Computed values

[r²SCAN] ScHf2ZrC2N2 in R-3m: K0 = 240 GPa
[r²SCAN] rhombohedral TiV2C2 in R-3m, no. 166: magnetic moment = 0.00 μB per atom